DFT results

| crystal | system | method | remark | overlayer-induced change in work function ΔW [eV] |
|---|---|---|---|---|
| bare TiN(100) | ordered monolayer of the thiol C6H6S (R-SH → RS* + ½ H2, R = phenyl), 3.2 molecules per nm², 2 per cell | BEEF-vdW on rev-vdW-DF2 geometries | this kind of calculation missed its lab check; such changes were mostly too negative | 1.14 |